Calculated properties

| formula | space group | functional | density of states within about 0.4 eV of the Fermi energy [states/eV per atom] |
|---|---|---|---|
| Mg10LaPd2 | P-1 | AM05 | 0.513 |